CF2 adsorbed on hydroxylated α-quartz SiO2(0001) with 9.7 geminal OH groups per nm² (coverage 0.70 per nm², reacted: CHOF2 (with OH from the surface, on Si)) was studied in ωB97M-V//r2SCAN+rVV10 (remark: the same calculation in r2SCAN+rVV10 missed its lab check; other products may be lower), where its ΔE_ads, reactive, from the gas phase (exothermic < 0) equals -1.08 eV. An Al substitutional on P in MoP (molybdenum phosphide) (space group P-6m2) was studied in RPBE on r2SCAN geometries (remark: not checked against measurements), where its defect formation energy of dissolved Al, chemical potentials fixed by bulk Al and bulk P equals 1.56 eV. B-doped wurtzite AlN with B on 4.17% of cation sites ((0001) film at -2% biaxial strain, one quasi-random Al46B2N48 cell, lowest unconstrained path found for polarization reversal in 48 formula units) was studied in r2SCAN meta-GGA (remark: not checked against measurements), where its switching barrier E_b equals 90.8 meV per formula unit. Within LAK, CaPtSn (space group Pnma) (r2SCAN structure, axes b < a < c) is found to have a ρλ along the a axis at constant λ of 32.3 ×10⁻¹⁶ Ω m², a resistivity–mean free path product for transport along b, constant-λ approximation of 16.5 ×10⁻¹⁶ Ω m², a ρ₀λ product along c (constant mean free path approximation) of 17.7 ×10⁻¹⁶ Ω m² and a ρ_0λ from the directionally averaged conductivity in the constant-mean-free-path approximation of 20.2 ×10⁻¹⁶ Ω m². CH3CH* → CH3* + CH* on the Si-terminated C49-TiSi2(021) surface (a < c < b) was studied in r2SCAN+rVV10//rev-vdW-DF2 (remark: the same calculation in rev-vdW-DF2 missed its lab check), where its forward barrier E_a,fwd, referenced to the adsorbed reactant equals 1.84 eV. Within RPBE//PBE0-D3(BJ), the gas-phase reaction SiCl3N(C(CH3)(NCH(CH3)2))(CH(CH3)2) → SiCl3N(C(CH3)(NCHCH3))(CH(CH3)2) + CH3 (remark: not checked against measurements) is found to have a ΔH_298K of reaction of 253.7 kJ mol⁻¹. Within harmonic transition-state theory on optB88-vdW//rev-vdW-DF2, the dissociation of adsorbed RuOF into adsorbed RuO and F on Ru(0001) (remark: the same calculation in rev-vdW-DF2 missed its lab check on barriers) is found to have a 200 °C forward rate constant, log10(k/s⁻¹) of 4.1, a 300 °C forward rate constant, log10(k/s⁻¹) of 5.6, a 400 °C forward rate constant, log10(k/s⁻¹) of 6.7 and a log10 of the reverse rate constant in s⁻¹ at 300 °C, per site at unit coverages of 8.6. Within ωB97M-V//PBE0-D3(BJ), the gas-phase reaction SnH3(NMe2) → SnH3 + NMe2 (remark: not checked against measurements) is found to have a reaction enthalpy for bond cleavage at 298 K of 248.3 kJ mol⁻¹, a Gibbs free energy of reaction at 298 K and 1 bar of 198 kJ mol⁻¹, a Gibbs free energy of reaction at 500 K and 1 bar of 164 kJ mol⁻¹ and a Gibbs free energy of reaction at 700 K and 1 bar of 131 kJ mol⁻¹.